DFT results

A (11-20)-oriented film of C2Ta2V (about 9 Å thick (on the ordered crystal's own axes), with Ti for the outermost Ta) was studied in DFT-r2SCAN, where its work function equals 3.2 eV. Within DFT-r2SCAN, the (110) surface of VMnRuZn (F-43m) (6.2 Å film) (remark: doubtful) is found to have a work function of 4.6 eV. the MoSi2W(110) surface (P4mm) (6.7 Å film) was studied in DFT-r2SCAN, where its work function equals 4.5 eV. Within DFT-HSE06, the GeSiTiZr(010) surface (Pm) (12.9 Å film) is found to have a work function of 3.7 eV. the CGaTi6(11-20) surface (R-3) (11.6 Å film) was studied in vdW-DF2, where its work function equals 3.9 eV. A (001)-oriented film of Cu3Sn (about 10 Å thick, with In for the outermost Sn) was studied in DFT-r2SCAN, where its work function equals 4.3 eV. the As3BiPd4(100) surface (Imm2) (9.7 Å film) was studied in DFT-PBEsol, where its work function equals 4.7 eV. the C14 Nb2Ni3Si(10-10) surface (4.2 Å film) was studied in DFT-PBEsol, where its work function equals 4.2 eV. A (100)-oriented film of AlCaZn (about 9 Å thick (on the ordered crystal's own axes), with Mg for the outermost Al) was studied in DFT-r2SCAN, where its work function equals 3.7 eV. Within HSE03+SOC, the GeSi3W2(001) surface (P2_1/m) (7.9 Å film) is found to have a work function of 4.8 eV. the Al3RhRu2(10-10) surface (P-3m1) (14.6 Å film) was studied in DFT-HSE06, where its work function equals 4.4 eV. Within r²SCAN+D3(BJ)-ATM, the LaMgPd4Sc2(11-20) surface (R-3m) (4.6 Å film) is found to have a work function of 3.1 eV. The (11-20) surface of Hf2AlN (R-3m) (9.5 Å film) was studied in SOGGA, where its work function equals 3.3 eV. the BiIrP(001) surface (P2_1/c) (8.8 Å film) was studied in DFT-PBEsol, where its work function equals 4.5 eV. A (100)-oriented film of Mo4Nb3W4 (about 14 Å thick (on the ordered crystal's own axes), with Co for the outermost W) was studied in DFT-r2SCAN (remark: doubtful), where its work function equals 4.5 eV. Within vdW-DF2, the AsSc3Se2(010) surface (C2/m) (11.5 Å film) is found to have a work function of 3.9 eV. the tetragonal Si2Y(110) surface (8.3 Å film) was studied in DFT-r2SCAN, where its work function equals 3.9 eV. Measurements on Si2Y (phase not stated) find a work function of 3 eV. Within DFT-r2SCAN, the CaGeZn(11-20) surface (P6_3/mmc) (6.4 Å film) is found to have a work function of 4.1 eV. Within rev-vdW-DF2, the (110) surface of Sc2RuPd (P4/mmm) (9.1 Å film) is found to have a work function of 4.2 eV. the RhRuSi2Sr(100) surface (I-4m2) (8.3 Å film) was studied in DFT (LDA), where its work function equals 3.8 eV. Within r²SCAN+SOC, the GeTaTi2(110) surface (P4/mmm) (4.7 Å film) is found to have a work function of 4.6 eV. Within DFT-r2SCAN, the NiSbSn(100) surface (Pmn2_1) (10.3 Å film) is found to have a work function of 4.4 eV. the CoGaIrSc(110) surface (F-43m) (12.9 Å film) was studied in DFT-HSE06 (remark: doubtful: the cells may be in different spin or electronic states, so their differences needn't come from the stated change), where its work function equals 4.2 eV. the AuTa(101) surface (P4/mmm) (11.8 Å film) was studied in DFT-r2SCAN, where its work function equals 4.7 eV.